When a neutral hydrogen vacancy in FeMgRb$_{2}$H$_{6}$ in P$\bar{3}$m1, No. 164 (supercell of 60 atoms) is calculated with B1WC (remark: doubtful: the run may have ended in a false, metastable or unconverged electronic or spin state), the theoretical largest energy gap near the Fermi level is 2.293 eV, the theoretical gap between the highest occupied and lowest unoccupied levels is 2.293 eV and the largest local magnetic moment (spin contribution) is 0.748 Bohr magnetons.
We ran hybrid DFT (HSE06) on a thin film exposing the (11$\bar{2}$0) face of V$_{3}$PO$_{7}$ (thickness t ≈ 8 Å (ordered-cell indices), Mn substitution at the outermost V sites) and found that its largest local magnetic moment (spin contribution) is 4.230 Bohr magnetons.
When La4Cu4O4SSe3 in P4mm is calculated with DFT (PBEsol), the theoretical largest energy gap near the Fermi level is 1.444 eV and the theoretical gap between the highest occupied and lowest unoccupied levels is 1.444 eV.
We ran DFT (r2SCAN) on a neutral Al vacancy (next to 8 Ru) in Ru4Al3B2 in P4/mmm (36-atom cell) and found that its electronic DOS in a window of about ±0.4 eV centered on the Fermi energy is 0.397 states/eV per atom.
We ran DFT (r2SCAN) on Y5CuGa4 in P4/mmm and found that its formation energy from the elements is -0.6 eV per atom.
When a cadmium-for-palladium substitution (next to 8 Pd and 4 Ta) in BiPd$_{6}$Ta in P4/mmm, No. 123 (substitution level 1/24) is calculated with optPBE-vdW (remark: doubtful: it includes the strain energy of another functional's geometry), the substitutional energy is 1.2 eV.
We ran vdW-DF2 on an antimony-for-germanium substitution in IrMgSrGe$_{2}$ in I$\bar{4}$m2, No. 119 (substitution level 1/10) and found that its electronic DOS in a window of about ±0.4 eV centered on the Fermi energy is 0.532 states/eV per atom.
When a thin film exposing the (11$\bar{2}$0) face of Cu$_{2}$SrBaSi$_{2}$ (ca. 8 Å thick, outermost barium exchanged for lanthanum) is calculated with DFT (r2SCAN), the theoretical bandgap energy is 0.0 eV.